Calculated properties

Task: estimate the PBEsol ΔSCF on HSE06 geometries result for a Si atom (bonded to 3 O at 1.62 to 1.64 Å and 1 Si at 2.39 Å; 1.5 Å from the defect's centre; 1.3 Å into the amorphous SiO2 from the interface) at an O vacancy (charge 0; 2.7 Å into the amorphous SiO2 from the interface) in a stack of SiO2/Si(001) interface at a compressive biaxial strain of 1.5% (remark: atoms' shifts narrowly missed their lab check; one small model of the interface; the frozen core made Si's shifts 12% too large in test molecules).
Answer: EB(Si 2p, with defect) − EB(Si 2p, same atom without defect) -0.58 eV, Si 2p ΔBE, initial-state part (with defect minus without, same atom) -0.17 eV and ΔEB^final(Si 2p), screening term only, vs. the same atom without the defect -0.41 eV

Task: estimate the r2SCAN ΔSCF result for Os replacing Si (Os_Si) in 4H-SiC [P63mc] (4H polytype, charge 0, on the Si site with 4 C at 1.89 to 1.90 Å, atom: Si with 4 C at 1.86 to 1.89 Å, 3.1 Å from the defect) (remark: such values missed their lab check; the frozen core may make Si's shifts 10 to 20% too large).
Answer: ΔEB(Si 2p) relative to the same site in the perfect lattice -0.14 eV, Si 2p XPS chemical shift vs. the mean of all silicon sites in the defect-free crystal -0.15 eV, initial-state Si 2p binding-energy shift with respect to the corresponding site in the pristine crystal -0.06 eV and ΔEB(Si 2p) due to final-state effects (vs. the same site in the pristine host) -0.08 eV

Task: estimate the HSE06 ΔSCF result for a Si atom (bonded to 1 H at 1.46 Å, 2 O at 1.62 to 1.65 Å and 1 N at 1.72 Å; bonded to the added H; 1.8 Å into the amorphous SiO2 from the interface at the Si face (0001) of 4H-SiC) at an O vacancy with added H (charge 0; spin moment 1 μB; 1.6 Å into the amorphous SiO2 from the interface at the Si face (0001) of 4H-SiC) in a stack of nitrided SiO2 on the (0001) and (000-1) faces of 4H-SiC (remark: atoms' shifts narrowly missed their lab check; one small model of the interface; the mean of any spin-split line; a lower structure may be missing; the frozen core made Si's shifts 12% too large in test molecules; includes this model's interface dipole).
Answer: Si 2p XPS peak shift toward higher binding energy relative to the mean line inside defect-free 4H-SiC 1.25 eV